[r²SCAN] diamond cubic tin, -0.75% biaxial strain in the (001) plane: crystal density = 5.611 g/cm^3, ⟨dNN⟩ = 2.837 Å, minimum first-shell distance around Sn = 2.837 Å, largest Sn–ligand distance in the first coordination shell = 2.837 Å, (001) out-of-plane strain = 0.709 % [lab value: unstrained Sn (gray tin, Fd-3m): density = 5.75 g/cm³]
[PBE] SnPtSe4, nanosheet, +2.4% biaxial strain in its plane: electron affinity = 4.66 eV